Computed values

Ga6As5N (P31m, No. 157) by r²SCAN+rVV10 => V/N 20.2 Å^3/atom
ZnLi3 (I4/mmm, No. 139), in the ZnAl3 lattice by PBEsol => DOS within ~0.2 eV of EF 0.385 states/eV per atom, average band velocity magnitude at EF 8.387 10⁵ m/s, directionally averaged bare plasma frequency 6.824 eV, ab-plane unscreened plasma frequency 6.815 eV, ħω_p,c 6.842 eV, directionally averaged resistivity–mean free path product 9.185 10⁻¹⁶ Ω m²
SrCaMgTeO6 (Cm, No. 8) by PBEsol => ε∞ (isotropic average) 3.794, direction-averaged n(0) 1.948
HfGeSe4 (I41/a, No. 88), uniaxially strained by +2.4% along [100] by PBEsol => DOS within ~0.4 eV of EF 0.301 states/eV per atom, energy relative to the unstrained structure 3.347 meV per atom, uniaxial tensile stress (negative in compression) 1.936 GPa
ordered PtSe1.5Te0.5 (P3m1, No. 156), uniaxially strained by +1% along [1-100] by HSE06+D3(BJ) => DOS within ~0.2 eV of EF 0.216 states/eV per atom, energy relative to the unstrained structure 0.938 meV per atom, uniaxial tensile stress (negative in compression) 1.537 GPa
HfNbO4 (I-4m2, No. 119), pressure: 8 GPa by r2SCAN => DOS within ~0.2 eV of EF 0.729 states/eV per atom, directionally averaged bare plasma frequency 2.268 eV, ab-plane unscreened plasma frequency 2.698 eV, ħω_p,c 0.935 eV, directionally averaged resistivity–mean free path product 18.01 10⁻¹⁶ Ω m², resistivity–mean free path product in the basal plane 13.16 10⁻¹⁶ Ω m²
ordered Ge0.125Si0.875 (Cm, No. 8) by PET-OMAD-S (machine-learned potential) => V/N 20.3 Å^3/atom
Pt2Cu2AsPS4 (Cm, No. 8), pressure: 4 GPa by MACE-MPA-0 (machine-learned potential) => wavenumber of the lowest-lying optical phonon at the Brillouin zone centre (negative if imaginary) 78.41 cm^-1